Compound, Symmetry, System, Method, n(0) (IPA), Independent-particle birefringence Δn in the long-wavelength limit
Ti4O7, P1, "gap: own, wavelength: 589, thickness: 30", "r2SCAN+U with independent particles and r2SCAN+U's gap, at long wavelengths", 2.99, 0.743